Calculated properties

* wurtzite AlAs in P63mc, (10-10) surface, 17.4 Å film: PBEsol ionization energy 5.3 eV; vs measured: AlAs (F-43m): ionisation energy 6 eV